Simulation summary

- Na17Li3H2(CH3)2(CN2)8 (P1, triclinic): r2SCAN+rVV10 shear modulus 22 GPa, Young's modulus 57 GPa
- PbMg15Te16 (P-4m2): DFT (r2SCAN) calculated band gap 1.81 eV
- Hf4N5H2 (P-3m1): DFT-PBEsol density 11.30 g/cm³, energy above competing phases 57 meV/atom, states at Fermi level 0.23 per eV per atom
- TaW2Pd (P4/nmm, tetragonal): r2SCAN, quasi-harmonic to first order thermal expansion along c at 300 K by r2SCAN 8.6 10⁻⁶/K
- Y3ZrPt12 (112) surface (P4/mmm, tetragonal): DFT (r2SCAN) surface energy 1.97 J/m²
- K2Hf3Pd9As3P4 (P-6, hexagonal): r2SCAN+rVV10 energy of formation -0.76 eV per atom
- RaSrTa2O7 (Immm), (100) surface: DFT (r2SCAN) surface energy 0.94 J/m²
- LiScTe2 (10-12) surface (P3m1, trigonal): DFT (r2SCAN) surface energy 0.33 J/m²
- Ra3Ba13O16 (Im-3m, cubic): DFT (r2SCAN) volume 21.7 Å³ per atom
- Cd3TeSe2 (I-4m2), (001) surface: r2SCAN+rVV10 surface energy 0.51 J/m²
- Ba2La3As2S3 (I4/mmm, tetragonal): DFT (r2SCAN) calculated band gap 0.00 eV
- Hf8N5 (201) surface (P-4m2, tetragonal): DFT (r2SCAN) surface energy 2.20 J/m²